At the rev-vdW-DF2 level, COOH* on Ir(111) bearing 2.5 pre-adsorbed N,N′-dimethylacetamidinate (Me-amd) ligands per nm² (1.61 nm² cell, Me-amd: N,N'-dimethylacetamidinate) shows a q_ads (Bader) of -0.37 e, a change in work function due to adsorption of 0.35 eV and a highest-frequency harmonic mode of the adsorbate of 3254 1/cm.
At the rev-vdW-DF2 level, O3 on Ru(0001) with 2.0 TMM nm⁻² preadsorbed (1.02 nm² cell, tmm: trimethylenemethane) (remark: an adsorbed state may be short-lived; it may split as it lands) shows a q_ads (Bader) of -0.97 e, a change in work function due to adsorption of 0.35 eV and a highest-frequency harmonic mode of the adsorbate of 766 1/cm.
According to rev-vdW-DF2, CH2CHCC on the (100) surface of rhodium has a q_ads (Bader) of -0.55 e, an adsorption-induced work function change at a coverage of one adsorbate per 1.16 nm² of -0.37 eV and a highest-frequency harmonic mode of the adsorbate of 3030 1/cm.